DFT results

formula; symmetry; case; theory; remark; highest zone-center phonon frequency [cm⁻¹]
Sr2STe; P4/mmm; -; SG4; without LO-TO splitting; 171
ordered In0.25Ga0.5Al0.25Sb; I-4; -; PET-OMat-S (machine-learned potential); without LO-TO splitting; 287
ZrMo2C; P63/mmc; -; HSE06 hybrid DFT; without LO-TO splitting; 643
Mg2Y2LuIn; P-3m1; -1.5% equibiaxial strain in (0001); HSE06 hybrid DFT; without LO-TO splitting; 240
TiCoSi; P4/nmm; P = 10 GPa; DFT-LDA; without LO-TO splitting; 468
ScIrCoGa; F-43m; -; vdW-DF3-opt1; without LO-TO splitting; 286
CaCu2In; P4/mmm; -; HSE06 hybrid DFT; without LO-TO splitting; 217
Zn3PCl2I; Pm; -; MACE-MPA-0+D3(BJ) (machine-learned potential); without LO-TO splitting; 354
Zr2TaMo3; P2/m; -; SevenNet-0 (machine-learned potential); without LO-TO splitting; 201
Sc2O2Se; P-3m1; [0001] axis strained uniaxially by -1%; DFT (PBEsol); without LO-TO splitting; 500
In2CuGa3O6; C2/m; -3% biaxial strain in the (001) plane; r2SCAN meta-GGA; without LO-TO splitting; 672
Hg3Zn4S7; I-4m2; -; r2SCAN meta-GGA; without LO-TO splitting; 314